crystal  symmetry  case  functional  remark  result  experiment
GeSi2O6  C222  +0.8% biaxial strain in the (010) plane  PET-OMAD-S (machine-learned potential)  -  atomic volume 14.7 Å³/atom  -
3R-GaSe  -  biaxially strained by +1.5% in the (0001) plane, cell otherwise fixed  MACE-MPA-0+D3(BJ) (machine-learned potential)  -  lowest q = 0 optical phonon frequency ν_opt (minus sign if imaginary) 57.16 cm⁻¹  -
Mg2SnSiAs4  I-4  -  PBE0  -  calculated electronic band gap 2.51 eV  -
MgSnN2  R3m  -  MACE-MPA-0 (machine-learned potential)  without LO-TO splitting  top zone-centre optical mode 633 cm⁻¹  -
TaNb3Sb4  Cm  -  MACE-MPA-0+D3(BJ) (machine-learned potential)  -  bulk elastic modulus 168 GPa  -
MgCdSe2  P6_3mc  -  GLLB-SC  -  calculated lowest direct bandgap 2.525 eV  -
Y3ScO6  P3m1  same cell size and shape as La3ScO6  DFT (PBEsol)  -  me* 1.23 m₀  -
Li2Nb3S6Te  Amm2  -  DFT (PBEsol)  -  atomic volume 19.1 Å³/atom  -
InGaTe2  -  sheet  DFT (LDA)  without LO-TO splitting  top zone-centre optical mode 252 cm⁻¹  -
SnZnS2  Pm  [100] axis strained uniaxially by +1%  DFT (LDA)  -  calculated electronic band gap 0.00 eV  -
PbCdBr4  -  nanosheet, biaxially strained in plane by -0.5%  DFT (PBEsol)  -  ionization energy 6.65 eV  -
LiCdPO4  I-4  -1.6% (110) biaxial strain  PBE+D3(BJ)  -  calculated lowest direct bandgap 3.759 eV  -
Li4YTaO6  C2  -  revPBE  doubtful  hole conductivity effective mass (directional harmonic mean) 1.828 m₀  -
PtPdNi2Ge4  Pm  +1.5% (001) biaxial strain  DFT (PBEsol)  -  a-axis length 5.602 Å; length of lattice vector b 3.619 Å; lattice constant c 5.854 Å; mass density 9.926 g/cm³; ⟨dNN⟩ 2.418 Å; smallest first-neighbour distance of platinum 2.417 Å  -
Na2FeO4  Cmcm  -2.4% (001) biaxial strain  DFT (r2SCAN)  -  maximum atom-resolved spin moment 1.298 Bohr magnetons  -
SrCaTi2O6  Cmcm  +2% (001) biaxial strain  revPBE  doubtful  hole conductivity effective mass (directional harmonic mean) 1.820 m₀  -
rocksalt ZrC  -  -  WC  -  N(EF) 0.155 states/eV per atom; Fermi velocity averaged over the Fermi surface 5.349 10⁵ m/s  -
SnC2Si9  P3  -  GLLB-SC  -  calculated lowest direct bandgap 1.623 eV  -
Ta2O5  Pmm2  +1% (001) biaxial strain  DFT (PBE)  -  hole conductivity effective mass (directional harmonic mean) 1.868 m₀; E(ε) − E(0) 2.579 meV per atom; average in-plane stress (tensile positive) 3.600 GPa  -
Cr2GaAs  P2_1  +6.75% shear deformation between [100] and [010]  DFT (PBEsol)  -  ⟨dNN⟩ 2.386 Å; smallest first-neighbour distance of gallium 2.412 Å; first-shell Ga bond distance (max.) 3.041 Å  -
WS2  -  nanosheet, biaxially strained in plane by +1.5%  Stillinger-Weber (force field)  -  E(ε) − E(0) 5.978 meV per atom; mean in-plane 2D stress (positive = tensile) 2.186 N/m  -
Ga4TeSe2S  R3m  -2.4% (0001) biaxial strain  PBE+D3(BJ)  -  a-axis length 3.722 Å; lattice constant c 48.39 Å; mass density 5.120 g/cm³; ⟨dNN⟩ 2.450 Å; smallest first-neighbour distance of gallium 2.384 Å; first-shell Ga bond distance (max.) 2.589 Å  -
TaSnSe4  P2/m  same cell size and shape as TaPtSe4  rev-vdW-DF2  -  near-Fermi-level density of states (DOS, window half-width ≈ 0.2 eV) 0.402 states/eV per atom  -
hawleyite (CdS)  -  [001] axis strained uniaxially by +1%  DFT (PBEsol)  -  lowest q = 0 optical phonon frequency ν_opt (minus sign if imaginary) 233.0 cm⁻¹  -
B2NSb  P-6m2  -  rev-vdW-DF2  -  atomic volume 15.4 Å³/atom  -
LuYO3  P3m1  +1% biaxial strain in the (0001) plane  hybrid DFT (HSE06)  -  calculated electronic band gap 5.88 eV  -
monoclinic Ga2O3  -  [010] axis strained uniaxially by +1%  HSE06@PBE  -  calculated electronic band gap 3.61 eV  unstrained Ga2O3 (C2/m): band gap = 4.8 eV
HfZrSiGeO8  I-4m2  +3.6% (001) biaxial strain  PET-MAD-S 1.6 (machine-learned potential)  -  E(ε) − E(0) 31.43 meV per atom; average in-plane stress (tensile positive) 11.35 GPa  -
PdCrO2  C2/m  uniaxial [010] strain of +3%, laterally clamped  DFT (PBE)  -  ⟨dNN⟩ 1.998 Å; smallest first-neighbour distance of chromium 1.985 Å; first-shell Cr bond distance (max.) 2.005 Å  -
KLaHfO4  P4/nmm  on the lattice of KLaTiO4  mBJ  -  me* 2.23 m₀  -
Mg5ZnO6  P31m  -  DFT (PBEsol)  -  low-frequency dielectric constant 6.4  -
MgZnSn2O6  R3  -0.75% (0001) biaxial strain  DFT (PBE)  -  me* 0.24 m₀  -